In2Al4As3Sb3 (#8) / PET-OMat-S (machine-learned potential) / G_VRH: 27.35 GPa / VRH Young's modulus: 69.59 GPa / ν_VRH: 0.272 / HV (empirical estimate): 4.130 GPa
Cd6S5Se (C222) / Stillinger-Weber (force field) / G_VRH: 39.63 GPa / VRH Young's modulus: 97.36 GPa / highest zone-center phonon frequency of the computed cell: 377.7 cm^-1 / ν_VRH: 0.228 / polycrystalline longitudinal sound velocity: 4.745 km/s / aggregate shear-wave velocity VS: 2.816 km/s
ordered Hf0.125Zr0.875Si (#8) / PET-MAD-S 1.6 (machine-learned potential) / G_VRH: 89.85 GPa / VRH Young's modulus: 219.0 GPa / highest zone-center phonon frequency of the computed cell: 401.6 cm^-1 / mixing energy relative to HfSi and ZrSi in the Pnma structure: 1.440 meV per atom / ν_VRH: 0.219 / polycrystalline longitudinal sound velocity: 6.375 km/s
Hf8Al3GaS2 (P1) / PET-OMAD-S (machine-learned potential) (remark: doubtful: it relaxed to a cell whose proportions differ from the given one's by over 8%) / G_VRH: 57.21 GPa / VRH Young's modulus: 147.9 GPa / highest zone-center phonon frequency of the computed cell: 423.4 cm^-1 / mixing energy relative to Hf4Ga2S and Hf4Al2S in the C2/m structure: 1.072 meV per atom / ν_VRH: 0.292 / polycrystalline longitudinal sound velocity: 4.324 km/s
Ti4TaMn (C2/m) / PET-OMat-S (machine-learned potential) / G_VRH: 54.95 GPa / VRH Young's modulus: 145.8 GPa / ν_VRH: 0.327 / polycrystalline longitudinal sound velocity: 5.374 km/s / aggregate shear-wave velocity VS: 2.725 km/s / Debye temperature from elastic wave velocities: 361.0 K
ordered Hg0.4Zn0.6S0.4Te0.6 (#44) / Stillinger-Weber (force field) / G_VRH: 21.75 GPa / VRH Young's modulus: 58.85 GPa / ν_VRH: 0.353 / polycrystalline longitudinal sound velocity: 3.835 km/s / aggregate shear-wave velocity VS: 1.829 km/s / Debye temperature from elastic wave velocities: 205.0 K
HfNAt (#59) / PET-MAD-S 1.6+D3(BJ) (machine-learned potential) / G_VRH: 28.48 GPa / VRH Young's modulus: 69.95 GPa / ν_VRH: 0.228
BaTiV2O8 (#12) / MACE-MPA-0 (machine-learned potential) / G_VRH: 27.23 GPa / VRH Young's modulus: 68.74 GPa / ν_VRH: 0.262 / polycrystalline longitudinal sound velocity: 4.892 km/s / aggregate shear-wave velocity VS: 2.777 km/s / Debye temperature from elastic wave velocities: 362.8 K
FrYS2 (#166) / HISS / G_VRH: 28.10 GPa / VRH Young's modulus: 70.19 GPa / elastic tensor component C11: 87.15 GPa / elastic tensor component C12: 24.67 GPa / elastic tensor component C13: 25.36 GPa / elastic tensor component C33: 94.53 GPa
RbKMg2BiSb (#44) / PET-OMAD-S (machine-learned potential) / G_VRH: 12.50 GPa / VRH Young's modulus: 31.04 GPa / highest zone-center phonon frequency of the computed cell: 247.8 cm^-1 / mixing energy relative to RbKMg2Bi2 and RbKMg2Sb2 in the P4mm structure: 1.716 meV per atom / ν_VRH: 0.241 / polycrystalline longitudinal sound velocity: 2.950 km/s
Ba6TiO8 (Fm-3m) / rigid-ion Morse (force field) / G_VRH: 34.38 GPa / VRH Young's modulus: 86.58 GPa / elastic tensor component C11: 121.7 GPa / elastic tensor component C12: 28.98 GPa / elastic tensor component C44: 28.12 GPa / highest zone-center phonon frequency of the computed cell: 573.4 cm^-1
RbAuO (#139) / MACE-MPA-0 (machine-learned potential) / G_VRH: 11.50 GPa / VRH Young's modulus: 30.42 GPa / elastic tensor component C11: 48.29 GPa / elastic tensor component C12: 22.11 GPa / elastic tensor component C13: 15.85 GPa / elastic tensor component C33: 53.38 GPa